First-principles data

With r²SCAN, we obtain for InMn₈V₃ in P3m1 an In 5p orbital occupancy per atom of 2.9 and an indium 5p band centre (filled states only, Fermi level at zero) of -3.37 eV.
Calculations on Zn₂₃Y₆C in Fm-3m with r²SCAN yield an average Bader charge of Y of 1.63 e, an average Bader charge of Zn of -0.33 e and an average Bader charge of C of -2.25 e.